At the r²SCAN+rVV10 level, a sheet of ZrTeS4 [P2/m] (2 layers) shows a cleavage energy of 0.29 J m-2. At the r2SCAN meta-GGA level, Mn2FeRuNi2Ga2 [P-4m2] shows an average DOS within approximately ±0.4 eV of the Fermi level of 0.546 states/eV per atom, a spin polarisation of the electronic states near the Fermi level of 56.10 %, a maximum local spin moment of 3.339 Bohr magnetons, an orbital moment m_orb of the most strongly magnetic element of 0.023 Bohr magnetons and a ΔH_mix relative to MnRuNiGa (F-43m) and MnFeNiGa (F-43m) of -2.039 meV atom⁻¹. According to GGA-PBEsol, the (110) surface of ZrNbMn2 [P4/mmm] (8.7 Å film) has an average nearest-neighbor distance ⟨d_NN⟩ of 2.572 Å, a film thickness (nucleus to nucleus) of 6.913 Å and a shortest interatomic distance d_min of 2.518 Å. At the GFN1-xTB (tight binding) level, GeSiC3 [Imm2] shows an average DOS within approximately ±0.4 eV of the Fermi level of 0.190 states/eV per atom. At the r2SCAN meta-GGA level, a (10-10)-oriented CaY2Cu6 surface [P6/mmm] (18.8 Å thick) shows an electron work function of 3.61 eV. At the sX-LDA level, a (11-20)-oriented SrAuP surface [P63/mmc] (4.3 Å thick) shows an E_vac − E_CBM of 2.85 eV. According to MGGAC, a slab model of the (100) surface of AuAg4In (with a thickness of about 13 Å, orientation given in the ordered crystal's own axes) has an electron work function of 4.17 eV. At the GGA-PBEsol level, neutral antisite Ti on the Ta sublattice (site 1 of 3) in Ti5Ta5W2 [C2/m] (36 atoms per supercell, pure elements as reference) shows a formation enthalpy of 0.20 eV.